Computed values

Nb₂Ta₂C₃ in R3m, rhombohedral, (112̄0) surface plane, 4.7 Å thick layer by GGA-PBEsol => mean NN distance 2.067 angstrom, slab thickness between the outermost nuclei 3.095 angstrom, shortest interatomic distance 2.009 angstrom
ZrTi4N5 in C2/m, neutral Zr-on-Ti antisite (site 1 of 2), 30-atom cell, from the pure elements by GGA-PBEsol => ΔE_f 0.33 eV
IrSn2 in Fm-3m, (110) surface, 11.2 Å film by GGA-PBEsol => mean NN distance 2.704 angstrom, slab thickness between the outermost nuclei 9.082 angstrom, shortest interatomic distance 2.650 angstrom
BiAgCs₂F₆ in Fm3̄m, cubic, neutral Cs vacancy (V_{Cs}), pure-element reservoirs, 30-atom supercell by GGA-PBEsol => ΔE_f 3.87 eV
ZrHfSeS₃, two-dimensional (2D) nanosheet by GGA-PBE => ionisation energy 5.98 eV
zinc-blende gallium bismuthide, substitutional S impurity at the Bi site (S_{Bi}), sublattice concentration 1/16 by PET-OMAD-S (machine-learned potential) => substitution energy E_sub -0.71 eV
α′-FeCo, substitutional Ga impurity at the Fe site (Ga_{Fe}), sublattice concentration 1/16 by vdW-DF-cx => average DOS within approximately ±0.4 eV of the Fermi level 0.723 states/eV per atom, near-E_F spin polarization -52.40 %, total spin magnetic moment of the cell 67.59 μB, largest local spin magnetic moment μ_spin 2.716 μB
AlGaP₂ in P4̄m2, tetragonal, (100) surface plane, 13.6 Å thick layer by HSE06@PBE => ionisation energy 5.97 eV